First-principles data

Within DFT-r2SCAN, Y2Ru3Pd in R-3m is found to have an enthalpy of formation of -0.43 eV atom⁻¹.

Within DFT-r2SCAN, ThSi2-type BaGe2 in I41/amd is found to have an enthalpy of formation of -0.58 eV atom⁻¹.

Within r2SCAN+rVV10, monoclinic Rb$_2$HoTmS$_4$ in #10 is found to have an enthalpy of formation of -2.18 eV atom⁻¹.

Within DFT-r2SCAN, orthorhombic PuRhH$_5$ in #71 is found to have an enthalpy of formation of -0.44 eV atom⁻¹.

Within r2SCAN+U+rVV10, triclinic CsSrCo$_2$Br$_8$ in #2 is found to have an enthalpy of formation of -1.22 eV atom⁻¹.

Within DFT-r2SCAN, KC3O4N3 in C2/m is found to have an enthalpy of formation of -0.31 eV atom⁻¹.

C18H17F3N2 in P-1 was studied in r2SCAN+rVV10, where its enthalpy of formation equals -0.17 eV atom⁻¹.

monoclinic Ag$_2$PbOsCl$_8$ in #10 was studied in r2SCAN+rVV10, where its enthalpy of formation equals -0.83 eV atom⁻¹.

Within DFT-r2SCAN, orthorhombic SrAgZn$_2$In in #44 is found to have an enthalpy of formation of -0.28 eV atom⁻¹.

Within DFT-r2SCAN, rhombohedral Cr$_3$NbS$_8$ in #166 is found to have an enthalpy of formation of -0.86 eV atom⁻¹.

tetragonal LaY$_3$Ag$_4$ in #123 was studied in DFT-r2SCAN, where its enthalpy of formation equals -0.30 eV atom⁻¹.

Within DFT-r2SCAN, orthorhombic Sc$_2$ReB$_6$ in #55 is found to have an enthalpy of formation of -0.79 eV atom⁻¹.

Within DFT-r2SCAN, monoclinic Pd$_2$Pt$_8$Ga in #12 is found to have an enthalpy of formation of -0.18 eV atom⁻¹.

Within r2SCAN+rVV10, hexagonal Rb$_5$PtAs$_2$ in #194 is found to have an enthalpy of formation of -0.47 eV atom⁻¹.

Within r2SCAN+rVV10, monoclinic C$_{13}$H$_{18}$F$_3$NO$_4$ in #4 is found to have an enthalpy of formation of -0.43 eV atom⁻¹.

monoclinic Na$_3$Tc$_2$O$_6$ in #12 was studied in DFT-r2SCAN, where its enthalpy of formation equals -1.75 eV atom⁻¹.

Within r2SCAN+rVV10, monoclinic Rb$_2$KUSe$_4$ in #10 is found to have an enthalpy of formation of -1.46 eV atom⁻¹.

tetragonal Y$_2$Rh$_5$As$_2$ in #123 was studied in DFT-r2SCAN, where its enthalpy of formation equals -0.85 eV atom⁻¹.

cubic CaLaPtCu in #216 was studied in DFT-r2SCAN, where its enthalpy of formation equals -0.61 eV atom⁻¹.

Within DFT-r2SCAN, cubic PtAsSe in #198 is found to have an enthalpy of formation of -0.43 eV atom⁻¹.

Within DFT-r2SCAN, orthorhombic Cs$_2$Au$_3$Tl in #51 is found to have an enthalpy of formation of -0.34 eV atom⁻¹.

tetragonal Pu$_2$RuAg in #123 was studied in DFT-r2SCAN, where its enthalpy of formation equals -0.21 eV atom⁻¹.

Within DFT-r2SCAN, ScMgAg in Pnma is found to have an enthalpy of formation of -0.17 eV atom⁻¹.

IBrCl in P1 was studied in r2SCAN+rVV10, where its enthalpy of formation equals -0.18 eV atom⁻¹.